Simulation summary

Within r²SCAN+rVV10 shifted to the HSE06 gap, K₅AgO₂Cl₂ in No. 65 is found to have an energy at which direct absorption first reaches 1 per micrometre of 4.12 eV, a calculated absorption edge offset above Eg of 0.81 eV, an energy at which direct absorption first reaches 10 per micrometre of 4.89 eV, an absorption coefficient at 589 nm from direct transitions of 0.00 per μm and an ideal solar cell efficiency for a 0.5 μm thick absorber with direct absorption only of 0.1 %.
Within r²SCAN+U, Ag₂CrH₂F₈ in No. 12 is found to have an average Bader volume of Ag of 16.5 Å^3, an average Bader volume of Cr of 7.2 Å^3, an average Bader volume of H of 0.9 Å^3 and an average Bader volume of F of 13.4 Å^3.